First-principles data

Q: What does harmonic transition-state theory on optB88-vdW//rev-vdW-DF2 give for scission of surface-bound Mo(CH₂CHCHCH₂)₃ into surface-bound Mo(CH₂CHCHCH₂)₂ and CH₂CHCHCH₂ on Mo(110) predosed with O to 11.4 atoms/nm² (in-plane cell area 1.75 nm²) (remark: the same calculation in rev-vdW-DF2 missed its lab check on clean surfaces' barriers; the layer has a lower arrangement that the search missed; the barrier may be far too high, as the path may not begin at the reactant's lowest pose; the layer rearranges into a higher form than its reference, and a lower one may exist; any barrier to entering the layer is left out; only an estimate, as no saddle converged; may be too fast, as any rise to the separated fragments isn't counted)?
A: The log10 of the reactive sticking coefficient at 300 °C, neglecting site blocking by the layer is -3.7.

Q: What does harmonic transition-state theory on rev-vdW-DF2 give for the reaction HCOOH* → HCOO* + H* on Ru(0001) precovered with 2.9 tmm per nm² (1.02 nm² cell, tmm: trimethylenemethane) (remark: this method missed its lab check on clean surfaces' barriers; the barrier may be too high, as the path starts above the reactants' lowest state; any barrier to entering the layer is left out)?
A: The log10 of the reactive sticking coefficient at 300 °C, neglecting site blocking by the layer is -2.7.